H diffusion along the coincidence interface of Ru(0001) with TiN(001), matched at 16:11 surface cells, rotated by 4.3°, TiN strained by 3.1% and -0.2%; r²SCAN (remark: this method missed its lab check; an idealized interface); segregation energy relative to the most stable site in bulk Ru (negative = favourable): -0.14 eV
AlAs (F-43m) at 6.25% Be occupancy of the Al site (1.4×10²¹ Be atoms per cm³), neutral dopants on a regular lattice, r2SCAN cell of the dopant-free crystal, SOC off; r²SCAN (remark: not checked against measurements); calculated undoped band-gap energy E_g0: 1.807 eV